Within GGA-PBEsol, carbon-doped ZrO2, monoclinic P21/c polymorph, 12.5% cation-site doping (stress-free, one quasi-random Zr28C4O64 cell) is found to have a direction-averaged clamped-strain static permittivity of 17.6, an ε_min^S (static, smallest principal value) of 16.5, an intermediate principal component of the static permittivity tensor (clamped) of 17.3 and an ε_max^S (static, largest principal value) of 18.9.
a rutile TiO2/GeO2 (110) superlattice (1 and 3 cation planes in turn, stress-free, space group Pmmm, the ideal rutile cell's axes a ≤ b, single domain at 0 K and fixed strain) was studied in r²SCAN+rVV10 with PBEsol's Born charges and ε∞ (remark: this method missed its lab check; functionals disagree on whether it's polar; undoped rutile TiO2 comes out much too soft), where its mean static relative permittivity equals 75.6, its ε_⊥(ω = 0) normal to the layers equals 18.4, its static dielectric constant ε_0 in the a direction equals 22.4, its static relative permittivity along the b axis equals 22.4 and its c-axis static dielectric constant equals 182.
Within GGA-PBEsol, perovskite SrTiO3 with 1 Hf for Ti in 4 formula units ((110) film clamped to the lattice of SrRuO3, space group P1, pseudocubic axes a ≤ b, single domain at 0 K and fixed strain) (remark: the same calculation in r2SCAN+rVV10 missed its lab check; a very soft mode makes the permittivity uncertain normal to the film; for one orientation of the dopants; the cell is polar, so this may be a frozen ferroelectric's response; omits the quantum motion that keeps real SrTiO3 non-polar) is found to have a mean static relative permittivity of 92.8, an out-of-plane ε(0) of 123, a static dielectric constant ε_0 in the a direction of 93.4, a static relative permittivity along the b axis of 113 and a c-axis static dielectric constant of 71.7.
P42/nmc-phase HfO2 with 3.12% Y and 3.12% Sc cation substitution, compensated by vacancies on 1.56% of the O sites (stress-free, one quasi-random Hf30YScO63 cell) was studied in DFT-LDA (remark: the same calculation in r2SCAN+rVV10 missed its lab check; the tetragonal cell is distorted, and is tetragonal only on average), where its direction-averaged clamped-strain static permittivity equals 35.0, its ε_min^S (static, smallest principal value) equals 20.6, its intermediate principal component of the static permittivity tensor (clamped) equals 36.6 and its ε_max^S (static, largest principal value) equals 47.7.
Within r²SCAN, tetragonal Hf0.5Zr0.5O2 (P42/nmc) (clamped to the polar phase's (101) plane at +3% biaxial strain, in its own lowest orientation, one quasi-random Hf16Zr16O64 cell) (remark: the same calculation in r2SCAN+rVV10 missed its lab check; the tetragonal cell is distorted, and is tetragonal only on average) is found to have a direction-averaged clamped-strain static permittivity of 25.9, a static ε^S_33 in the film frame, fourfold axis at ~45° to the film normal of 24.1, an ε_min^S (static, smallest principal value) of 18.6, an intermediate principal component of the static permittivity tensor (clamped) of 29.0 and an ε_max^S (static, largest principal value) of 30.1.
Within GGA-PBEsol, the monoclinic polymorph of ZrO2 (space group P21/c) (clamped to the polar phase's (111) plane at +2% biaxial strain, in its own lowest orientation) (remark: not checked against measurements) is found to have a direction-averaged clamped-strain static permittivity of 22.2, a zero-frequency out-of-plane permittivity, strain-clamped, with long axis roughly 55° and twofold axis roughly 55° from the film normal and the normal in the obtuse monoclinic angle of 22.8, a mean optical dielectric constant of 5.49, an ε_min^S (static, smallest principal value) of 18.4, an intermediate principal component of the static permittivity tensor (clamped) of 23.5 and an ε_max^S (static, largest principal value) of 24.6.
neodymium-doped HfO2 in the polar Pca2_1 phase, Nd on 6.25% of cation sites with compensating V_O on 1.56% of O sites ((001) film at +2% biaxial strain, one quasi-random Hf30Nd2O63 cell) was studied in GGA-PBEsol (remark: not checked against measurements), where its direction-averaged clamped-strain static permittivity equals 25.6, its through-thickness static dielectric constant at fixed strain equals 26.0, its mean optical dielectric constant equals 5.08, its ε_11^S (static, a = long axis) equals 21.9, its static dielectric constant along b at fixed strain equals 28.9 and its static relative permittivity ε_r along the polar c-axis at constant strain equals 26.0.
polar orthorhombic (Pca21) HfO2 with Ca on 3.12% of the cation sites and Nb on 6.25% of the cation sites (stress-free, one quasi-random Hf29Nb2CaO64 cell) was studied in r²SCAN, where its direction-averaged clamped-strain static permittivity equals 22.8, its ε_11^S (static, a = long axis) equals 20.2, its static dielectric constant along b at fixed strain equals 25.2 and its static relative permittivity ε_r along the polar c-axis at constant strain equals 23.1.